First-principles data

Within r2SCAN, Ni9InGe2 (P4/mmm) is found to have a magnetic moment of 0.1 μ_B/atom.
C$_{10}$H$_{17}$N$_{3}$O$_{5}$ (P$\bar{1}$) was studied in r²SCAN+rVV10, where its d$_{NN}$(H–O) equals 0.97 angstrom, its d$_{NN}$(H–N) equals 1.04 angstrom, its d$_{NN}$(C–H) equals 1.08 angstrom, its d$_{NN}$(C–O) equals 1.25 angstrom, its d$_{NN}$(C–N) equals 1.33 angstrom and its shortest C–C distance equals 1.38 angstrom.
Within r2SCAN, Y2AgZn5 (Cmcm) is found to have a Fermi-level density of states of 0.49 per eV per atom.
Within r2SCAN, P$_{3}$Pd$_{4}$Zr$_{3}$ (Pnma) is found to have an incompressibility of 178 GPa.
C$_{14}$H$_{10}$N$_{2}$ (P2$_{1}$/c) was studied in r²SCAN+rVV10 shifted to the HSE06 gap, where its optical absorption edge at 1 μm⁻¹ (direct transitions only) equals 3.35 eV, its calculated absorption onset relative to the band gap equals 0.03 eV, its optical absorption edge at 10 μm⁻¹ (direct transitions only) equals 3.37 eV, its absorption coefficient at 589 nm from direct transitions equals 0.00 per μm and its ideal solar cell efficiency for a 0.5 μm thick absorber with direct absorption only equals 2.0 %.
Within r2SCAN, LaMg2Ga2 (I4/mmm) is found to have a La-5d N(E$_{F}$) per eV per La atom of 0.71, a La-4f N(E$_{F}$) per eV per La atom of 0.061, a Ga-4s N(E$_{F}$) per eV per Ga atom of 0.015 and a Ga-4p N(E$_{F}$) per eV per Ga atom of 0.33.
Within r2SCAN, S$_{3}$Sc$_{8}$Se$_{4}$Si (R$\bar{3}$m) is found to have a shear modulus of 56.6 GPa, an E-modulus of 141 GPa, a Poisson's ratio of 0.24, a D$_{calc}$ of 4.28 g/cm3, a bulk modulus B of 91.3 GPa and an A$_{U}$ of 0.72.
Within r2SCAN, Co$_{4}$S$_{8}$Zn (F$\bar{4}$3m) is found to have a Fermi-level density of states of 0.89 per eV per atom.
Within r2SCAN, CaNiSn (Pnma) is found to have a reflectance (λ = 450 nm) of 48 %, a reflectance (λ = 550 nm) of 45 %, a reflectance (λ = 633 nm) of 40 % and a reflectance (λ = 650 nm) of 41 %.
C$_{22}$H$_{32}$S$_{4}$ (P$\bar{1}$) was studied in r²SCAN+SOC, where its spin-splitting energy ΔE (VB) equals 0.00 meV, its valence-band spin-splitting coefficient α equals 0.00 eV Å, its conduction band spin-splitting energy equals 0.00 meV and its CB spin-splitting coefficient α equals 0.00 eV Å.
Within r²SCAN+U, La8CoMn7O24 (Pm-3m) is found to have a Mn 3d orbital occupancy per atom of 4.9, a DOS-weighted average of E − E$_{F}$ over occupied Mn 3d states of -4.73 eV, an O 2p orbital occupancy per atom of 5.0 and a DOS-weighted average of E − E$_{F}$ over occupied O 2p states of -4.67 eV.
EuF$_{6}$Fr$_{2}$Rb (Fm$\bar{3}$m) was studied in r2SCAN, where its E$_{f}$ equals -3.3 eV/atom.